Simulation summary

Compound; Symmetry; Functional; Calculated band gap [eV]
rhombohedral La2CoSi; R3m; BEEF-vdW; 0.00
rhombohedral MgCdPd3Si; R3m; mBEEF; 0.00